First-principles data

According to PET-OMat-S (machine-learned potential), ThFe4Al8 in I4/mmm, tetragonal has a lowest optical phonon at the zone centre (negative if imaginary) of 106.6 cm⁻¹. At the SevenNet-0 (machine-learned potential) level, W3VGeSi7 in Imm2, orthorhombic shows a lowest optical phonon at the zone centre (negative if imaginary) of 75.15 cm⁻¹. According to PBEsol, ThCN in C2/m, monoclinic (-2% biaxial strain in the (100) plane) has a lowest optical phonon at the zone centre (negative if imaginary) of 92.90 cm⁻¹, a mean electronic relative permittivity of 7.696 and a long-wavelength refractive index (mean over directions) of 2.774. At the PBEsol level, SnGe in C2/m (+2.25% biaxial strain in the (001) plane) shows a lowest optical phonon at the zone centre (negative if imaginary) of 40.47 cm⁻¹.